Calculated properties

Formula, Case, Theory, Remark, "Arrhenius activation energy Ea,des for desorption of the intact molecule, T = 250 °C [eV]", "lg(k_des/s⁻¹), molecular desorption, T = 150 °C", "lg(k_des/s⁻¹), molecular desorption, T = 250 °C", "lg(k_des/s⁻¹), molecular desorption, T = 350 °C"
OH-terminated amorphous SiO2 (4.1 OH nm⁻²), "RuO4 adsorbed on a full inhibitor layer of 1,2,4-triazole (bound by triazole + OH* → C2H2N3* + H2O; 3.4 per nm²), 1.45 nm² cell", transition-state theory on optB88-vdW//r²SCAN+rVV10, not checked against measurements; one patch of a glass that a learned potential made; the slab has a lower form; with estimated vibrations, 0.42, 10.4, 11.4, 12.0